Computed values

When a C atom (bonded to H, 2 C and Ni; one of 6 alike) of intact adsorbed NiCp2 on bare CoSi2(111), ending in a Si-Co-Si trilayer (coverage 0.91 per nm²) is calculated with RPBE ΔSCF on r²SCAN+rVV10 geometries (remark: its lab check passed, but had no case like this; partly dissociated, with a bond stretched by over 18%), the core-level C 1s binding energy (from the Fermi level, calibrated to one measured line) is 284.28 eV.

We ran PBEsol ΔSCF on r²SCAN+rVV10 geometries on a C atom (bonded to 3 H and N; C-N 1.47 Å; one of 7 alike) of intact adsorbed Mo(NMe2)4 on bare Mo(110) slab (adsorption density 0.89 nm⁻²) (remark: its lab check passed, but had no case like this; partly dissociated, with a bond stretched by over 18%) and found that its core-level C 1s binding energy (from the Fermi level, calibrated to one measured line) is 285.28 eV.

We ran HSE06 ΔSCF on r²SCAN+rVV10 geometries on a C atom (bonded to 3 C) of intact adsorbed Pt(MeCp)Me3 on amorphous InGaZnO4 with 6.9 OH per nm² (coverage 0.86 per nm²) (remark: its lab check passed, but had no case like this; one small patch, and a learned potential made the glass; the surface is metastable, as it has a lower form; partly dissociated, with a bond stretched by over 18%; a bond of the surface opens) and found that its core-level C 1s binding energy (from the vacuum level of the adsorbate-free surface, calibrated to one measured line) is 288.99 eV.

When a C atom (in C9H15Pt; bonded to 3 H and Pt; 5.7 Å above the adsorbate-free surface's top heavy atom) of the adsorbed product of the step Pt(MeCp)Me3 → C9H15Pt* + H* (Pt(MeCp)Me3 dissociates at a C-H bond of the ring's methyl) on bare Pt(111) slab (adsorption density 0.94 nm⁻²) is calculated with RPBE ΔSCF on r²SCAN+rVV10 geometries (remark: its lab check passed, but had no case like this; the program warned about the relaxation's electronic state; the product may have lower forms; a charge-transfer final state, so the main line may lie higher), the core-level C 1s binding energy (from the Fermi level, calibrated to one measured line) is 283.86 eV.

We ran PBEsol ΔSCF on r²SCAN+rVV10 geometries on a C atom (bonded to 3 H and Ga; one of 3 alike) of intact adsorbed GaMe3 on clean (10-10)-oriented GaN surface (adsorption density 1.01 nm⁻²) (remark: its lab check passed, but had no case like this; at best metastable, as a reacted form is lower) and found that its core-level C 1s binding energy (from the vacuum level of the adsorbate-free surface, calibrated to one measured line) is 288.06 eV.

When a C atom (in a molecule with no bond to the surface; bonded to 2 H, N and C; one of 2 alike) of intact adsorbed ethylenediamine on (101) face of alpha-cristobalite SiO2 carrying 4.9 hydroxyls per square nanometre as single silanols (adsorption density 0.61 nm⁻²) is calculated with HSE06 ΔSCF on r²SCAN+rVV10 geometries (remark: its lab check passed, but had no case like this), the core-level C 1s binding energy (from the vacuum level of the adsorbate-free surface, calibrated to one measured line) is 291.93 eV.

When a C atom (bonded to 3 H and C) of intact adsorbed EtSH on hydroxylated wurtzite ZnO(0001), with 5.6 bridging OH per nm² (coverage 0.92 per nm²) is calculated with PBEsol ΔSCF on r²SCAN+rVV10 geometries (remark: its lab check passed, but had no case like this; the slab has an unscreened polarization field; the slab's own field lowers the top's lines by roughly 0.2 eV against the substrate's; at best metastable, as a reacted form is lower; a bond of the surface opens), the core-level C 1s binding energy (from the vacuum level of the adsorbate-free surface, calibrated to one measured line) is 288.86 eV.

When a C atom (bonded to 3 H and N; one of 4 alike) of intact adsorbed W(NtBu)2(NMe2)2 on bare Ir(111) slab (adsorption density 0.63 nm⁻²) is calculated with PBEsol ΔSCF on r²SCAN+rVV10 geometries (remark: its lab check passed, but had no case like this), the core-level C 1s binding energy (from the Fermi level, calibrated to one measured line) is 284.84 eV.